Calculated properties

amorphous SiO2 slab bearing 4.1 OH per square nanometer of surface, band of the C-C stretch of CH3 bonded to C (mixed with the wag of CH2 bonded to C and Si; one mode per cell) at the reacting site after the step O-H* + Si(nPr)(OMe)3 → O-Si(nPr)(OMe)2* + MeOH, simulation cell of 1.5 nm² by rev-vdW-DF2 (remark: one small patch, and a learned potential made the glass; the product may have lower forms) => mean length of the stretching bonds 1.528 Å